At the LDA on r2SCAN+rVV10 geometries level, a slab model of the orthorhombic Pca21 HfO2 (101) surface (free-standing, 4 cation layers) (polar axis c, with 3 H2O taken up on each face and 1 × (H⁺ taken off on the positive face and H⁺ added on the negative face) per 36 Å² cell) (remark: not checked against measurements) shows a surface energy per unit area (mean of both faces, relative to the crystal and free H2O at 0 K) of -0.46 J/m2, a ΔE vs. bulk m-phase (P21/c) and free H2O at 0 K of -210.1 meV per cation, an E_rel of the parent crystal (reference: bulk monoclinic P21/c) of 48.6 meV per cation and a total adsorption energy E_ads of H2O per cell, referenced to the clean film (negative = exothermic) of -11.243 eV. According to transition-state theory on r2SCAN+rVV10, one CH4 molecule in porous organosilicate glass (SiCOH) with a CH3:Si ratio of 2:3 (Si27C18O45H54 model) (at one cell's bottleneck, centred 2.79 Å from the nearest atom of the undisturbed glass, closest contact H to H 2.40 Å) (remark: not checked against measurements; the glass is a bond-switching model; what the saddle joins is unconfirmed; one of the path's saddles is unconfirmed, so the barrier may be too low; a lower path may be missing; the top is approximate, as no saddle converged; uncertain by an order of magnitude or more; a real film may be far more permeable) has a log10 of that cell's dilute-gas permeability in mol/(m s Pa) at 25 °C of -12.1, a log10 of that cell's dilute-gas permeability in mol/(m s Pa) at 200 °C of -12.6 and a log10 of that cell's dilute-gas permeability in mol/(m s Pa) at 400 °C of -12.7. At the transition-state theory on r2SCAN+rVV10 level, (diisopropylamino)silane adsorbed on pristine Ru(0001) (1.01 nm² cell) (remark: a lower, reacted state exists) shows an Arrhenius desorption activation energy of the intact molecule at 250 °C of 1.07 eV, a log10(A_des / s⁻¹) for molecular desorption at 250 °C of 18.0, a lg(k_des/s⁻¹), molecular desorption, T = 150 °C of 5.3, a lg(k_des/s⁻¹), molecular desorption, T = 250 °C of 7.7, a lg(k_des/s⁻¹), molecular desorption, T = 350 °C of 9.4 and a lg(k_des/s⁻¹), molecular desorption, T = 450 °C of 10.5. According to r2SCAN meta-GGA, an In atom (bonded to 5 O; 3.21 Å from the defect) at interstitial H (charge +1; as a hydroxyl; nearest metals Zn at 2.3 Å, Ga at 2.5 Å, In at 2.7 Å, Zn at 2.8 Å and Ga at 3.0 Å) in amorphous In-Ga-Zn oxide (In:Ga:Zn = 1:2:1) (remark: not checked against measurements; a learned potential made the glass; includes a lasting rearrangement of the glass; without the cell's charged background, about 0.2 eV higher per unit of positive charge; with the core hole its sign may differ) has an initial-state In 1s core-level binding energy shift relative to the In average in the defect-free film of 0.49 eV and a change in the atom's initial-state In 1s binding energy on introducing the defect of -0.03 eV. At the HSE06 hybrid DFT level, a Pt_Si center in beta-silicon nitride (net spin 1 μB at charge -1 and 0 μB at charge -2) (remark: the spin is unsure) shows a configuration coordinate displacement ΔQ for the -1/-2 transition of 3.31 amu^½ Å and a maximum atomic displacement between charge states -1 and -2 of 0.20 angstrom. At the DFT (PBEsol) level, Th at the Σ9 (114)[1-10] symmetric tilt grain boundary in fcc Ir (one solute atom per 1.25 nm²) (remark: only its sign in r2SCAN was checked against measurements; the parted cell's thin grains changed as it relaxed) shows a ΔW_sep per solute atom (Rice-Wang), as-cleaved solute site, negative for embrittlement of -1.03 eV. According to r2SCAN+rVV10, atomic H adsorbed on bare wurtzite ZnO(10-10) (coverage 0.75 per nm²) (remark: a self-trapped state could be lower; the gap nearly closes, so it's sensitive to the cell and method) has a net Bader charge of the adsorbate of 0.58 e, an adsorbate-induced shift of the vacuum level of -0.73 eV and an adsorbate magnetic moment, Hirshfeld spin analysis, magnitude of 0.01 Bohr magnetons. According to r2SCAN on r2SCAN+rVV10 geometries, an m-ZrO2 (-111) slab in vacuum (P21/c, 5 cation layers) (at -1.5% biaxial strain, bare) (remark: not checked against measurements) has a surface energy per unit area (mean of both faces, relative to the equally strained crystal) of 1.08 J/m2, an E_rel (ref. bulk m-phase, P21/c, at zero strain) of 320.0 meV per cation, a bulk energy difference ΔE (equally strained parent crystal minus unstrained monoclinic P21/c) of 28.4 meV per cation and an absolute difference in E_vac between the top and bottom surfaces of 0.00 eV. According to ωB97M-V//r2SCAN+rVV10 with a CCSD(T) cluster correction, the etch step (*O)SiF3 + *Si-F → *O-*Si + SiF4(g) (SiF4 leaving, with a neighbour's F; once the site has reacted with 2 HF) on crystalline SiO2 in the α-cristobalite form, (101) face, with 4.9 F atoms/nm² (1.63 nm² cell) (remark: r2SCAN+rVV10 missed its lab check on barriers; a lower path may exist) has a ΔE‡ of 3.18 eV and a reverse reaction barrier with the products still adsorbed of 0.49 eV. At the ωB97X-D3(BJ) level, gaseous CoF2(OH)⁻ (quartet, anion of: difluoro(hydroxo)cobalt) shows a Co–F distance (center to ligand) of 1.864 angstrom, a d(Co–O) of 1.864 angstrom, an angle F-Co-F of 114 deg, a smallest F–Co–O bond angle of 118 deg and a maximum F–Co–O valence angle of 128 deg. At the r2SCAN on HSE06 geometries level, a Co_Ga center in wurtzite gallium nitride (charge -1, spin 3/2, about C3v symmetry, nucleus: Ga with 4 N at 1.91 to 1.96 Å, 3.18 Å from the atom with the most spin, mean of 6 alike) (remark: the isotropic part lacks core polarization; in a test radical the isotropic part was over 25% off the all-electron value) shows a Fermi contact term for ⁶⁹Ga of 2.19 MHz and a ⁶⁹Ga anisotropic hyperfine parameter b (A∥ = a + 2b) of -0.52 MHz. According to HSE06 on r2SCAN geometries, an In atom (neighbours O at 2.12, 2.15, 2.19 and 2.21 Å; H at 1.80 Å; nearest metal Ga at 3.31 Å; 1.8 Å from the defect) at an O vacancy holding one H (charge +1; as H on metal; the missing O was bonded to 1 In and 2 Ga; nearest metals In at 2.0 Å, Ga at 2.7 Å, Ga at 2.9 Å, Zn at 3.2 Å and Zn at 3.3 Å) in a-InGaZnO4 at a low density of 4.75 g/cm³ (remark: such values missed their lab check, which had only other elements; a learned potential made the glass; includes a lasting rearrangement of the glass) has an indium-115 quadrupolar coupling C_Q of 302 MHz and a ηQ of 0.84. According to r2SCAN meta-GGA, a Ga atom (bonded to 4 O at 1.83 to 1.95 Å) in a-GaZnO (Ga:Zn = 1:1) (defect-free, quenched sample 1) (remark: such values missed their lab check; a learned potential made the glass) has a ⁷¹Ga quadrupolar coupling constant C_Q of -18.3 MHz and a ηQ of 0.86. At the transition-state theory with Eckart tunneling on PW6B95-D3(BJ)//ωB97X-D3(BJ) level, the gas-phase protolysis RhCl(CO)2 + HCOOH → Rh(HCOO)(CO)2 + HCl (remark: the same calculation in ωB97M-V missed its lab check on rates; overstated, as the saddle lies below the reactants) shows a log₁₀[k∞(100 °C)/(cm³ molec⁻¹ s⁻¹)] of -11.8, a log₁₀[k∞(200 °C)/(cm³ molec⁻¹ s⁻¹)] of -12.5, a log₁₀[k∞(300 °C)/(cm³ molec⁻¹ s⁻¹)] of -13.0 and a log₁₀[k∞(400 °C)/(cm³ molec⁻¹ s⁻¹)] of -13.2. At the r2SCAN + T-matrix and Boltzmann transport level, C on B's site in zinc-blende BP [F-43m] (neutral, 1 unpaired electron, 1e20 defects/cm³) (remark: this method missed its lab check; leaves out scattering by the defect's spin or reorientation; sensitive to a small gap between the defect's levels) shows a lattice thermal conductivity at 300 K with defect scattering from the mass difference only of 472 W m-1 K-1 and a lattice thermal conductivity at 300 K with defect scattering from force-constant changes only of 407 W m-1 K-1. According to optB88-vdW//r2SCAN+rVV10, the reaction SiH3Me → SiH2Me* + H* (opening one of the surface's Si-Si bonds; SiH3Me = methylsilane) on Si(110) slab with one H adsorbed on each Si atom of the top layer (1.25 nm² cell) (remark: r2SCAN+rVV10 missed its lab check on barriers) has a ΔE‡ (from the adsorbed state) of 2.62 eV and a transition-state energy referenced to the reactants at infinite separation of 2.33 eV. According to PBEsol on rescaled r2SCAN geometries, the Ti-C pair (Ti on Mo's site and interstitial C) in molybdenum [No. 229] (108-site supercell, 1.93 Å apart, sharing 4 host neighbours, C beside 5 Mo) (remark: not checked against measurements; the interaction reaches far, so further shells and periodic images may matter) has an E_bind (> 0 attractive, < 0 repulsive) of 0.272 eV. According to optB88-vdW//rev-vdW-DF2, Si-terminated NbSi2(10-12) with an adlayer of SiF (1.53 nm² cell) (remark: not checked against measurements; the surface itself rearranges) has an average formation energy ΔE_form per adsorbed species at 5.9 adsorbates/nm², with gaseous HF, SiH4 and H2 as references of -1.60 eV. At the r2SCAN-D4/SMD//B3LYP-D4 with no outer waters and a literature proton hydration energy level, the ionization of [NbO(C2O4)(OH)(H2O)2] in water to its conjugate base [NbO(C2O4)(OH)2(H2O)]⁻ and H⁺ (ligand, in any protonation state: oxalate) (remark: the same calculation in ωB97M-V/SMD missed its lab check; the method's mean absolute error on like measurements is 4.0 log units) shows an acid ionization constant (pK_a) at 25 °C of -3.0. At the r2SCAN+rVV10 level, the reaction MoF6 → MoF6* (between the inhibitors) at a full inhibitor layer of aniline (bound by aniline → C6H6N* + ½ H2; 4.5 per nm²) on bare TiN(100) (1.78 nm² cell) (remark: not checked against measurements; the adsorbed precursor is ionized, so this holds only at about one per cell; the top may be a constrained point on the way into the layer) shows a ΔE‡ (from the adsorbed state) of 1.43 eV. At the HSE06 on r2SCAN geometries level, an O atom (bonded to 2 In and 1 Zn; 2.98 Å from the defect) at an O vacancy (charge +2; the missing O was bonded to 2 Ga and 1 Zn; nearest metals Ga at 2.3 Å, Zn at 2.7 Å, Ga at 3.2 Å, Ga at 3.4 Å and Zn at 3.5 Å) in amorphous In-Ga-Zn-O (In:Ga:Zn = 1:3:2) (remark: such values missed their lab check; a learned potential made the glass) shows a ¹⁷O quadrupole coupling C_Q (eQV_zz/h) of 4.59 MHz. According to HSE06 on r2SCAN+rVV10 geometries, polar orthorhombic (Pca21) ZrO2 with La on 6.25% of the cation sites and Ta on 6.25% of the cation sites (stress-free, one quasi-random Zr28La2Ta2O64 cell, uniform polarization reversal through the tetragonal structure) (remark: not checked against measurements; probably an upper bound) has a polarization switching barrier of 29.6 meV per formula unit. At the r2SCAN meta-GGA level, a vacancy of O next to a vacancy of O in wurtzite BeO [P63mc] (charge 0, atom: O with 4 Be at 1.64 to 1.66 Å, 2.7 Å from the defect) (remark: leaves out electrons in basins with no nucleus) shows a net Bader charge on O in the ground state of -1.75 e and a change in O Bader charge relative to the perfect crystal of -0.03 e. According to r2SCAN+rVV10, the reaction Si-O + H2O → Si-OH + H-O of one molecule with one Si-O bond in amorphous-phase CaMgSi2O6 (at one 1.62 Å bond picked as typical, with the attacked Si bonded to 4 O, and the leaving O to 1 Si and 2 Ca at angles of 94° and 108° to the bond) (remark: this method missed its lab check on reaction energies; a learned potential made the glass; other bonds change too; the search is unsure in glasses with a metal) has an energy of reaction from the separated gas molecule and glass, negative when energetically favored of -0.19 eV. At the HSE06 hybrid DFT level, Cl hopping between interstitial positions in zinc blende gallium phosphide [No. 216] (path: the lowest for long-range travel, charge +1) (remark: not checked against measurements) shows a migration energy of 1.28 eV. According to ωB97X-D3(BJ), gaseous ZrF(OH) (name: fluoro(hydroxo)zirconium) (remark: a ground state's spin is unsure) has a net Hirshfeld charge on the Zr atom of 0.54 e, a net Hirshfeld charge on the F atom of -0.32 e, a Hirshfeld partial charge of the OH fragment of -0.22 e, a spin population (Hirshfeld) of the zirconium atom of 1.95, a spin population (Hirshfeld) of the fluorine atom of 0.02 and a Hirshfeld fragment spin population ρ_spin of the hydroxo ligand of 0.03. According to LAK + defect scattering theory, In on Ni's site in NiAl [Pm-3m] (remark: not checked against measurements; may not be converged with the cell's size) has a Δρ0/c in the dilute limit of 2.33 μΩ cm per at.%. At the DFT (PBEsol) level, tetragonal (P42/nmc) ZrO2 with Al on 6.25% of the cation sites, Y on 6.25% of the cation sites and compensating vacancies on 3.12% of the O sites (stress-free, one quasi-random Zr28Al2Y2O62 cell) (remark: the same calculation in r2SCAN+rVV10 missed its lab check) shows a ⟨ε^S⟩, static relative permittivity of 36.6, a smallest principal static relative permittivity, strain-clamped of 28.3, an ε2^S (static, ε1^S ≤ ε2^S ≤ ε3^S, principal values) of 38.0 and a highest principal component of the static clamped-strain permittivity of 43.6. According to HSE06 hybrid DFT, a symmetric Ru(0001)/a-Al2O3/Ru(0001) capacitor structure (interface 2) (remark: one small model of the interface; run without spin; this method failed its lab check on electron barriers) has a hole Schottky barrier height at the metal/oxide interface of 3.43 eV. At the scalar-relativistic r2SCAN level, an isolated pair of neutral Fe and Rh atoms (lowest electronic state found, relative to the separate atoms) (remark: not checked against measurements) shows an E_int at R = 2 Å of -2.809 eV. According to transition-state theory on optB88-vdW//r2SCAN+rVV10, H2 adsorbed on a full inhibitor layer of chlorotrimethylsilane (bound by SiMe3Cl + H* → SiC3H9* + HCl; 2.7 per nm²) on amorphous Al2O3 with 7.2×10¹⁴ OH/cm² (1.11 nm² cell, gas at 10 Pa) (remark: r2SCAN+rVV10 missed its lab check on layers' densities and losses; one patch of a glass that a learned potential made; the slab has a lower form) has a common logarithm of the fraction of sites occupied by the intact molecule at equilibrium at 250 °C, disregarding reactions of -8.7. According to RPBE + Boltzmann transport, NbRh3 [No. 194] (remark: the same calculation in r2SCAN missed its lab check) has an electrical resistivity due to phonon scattering at 673 K, current along a of 30.7 μΩ cm, a c-axis phonon-limited resistivity at 673 K of 27.9 μΩ cm and a direction-averaged phonon-limited resistivity at 673 K of 29.7 μΩ cm.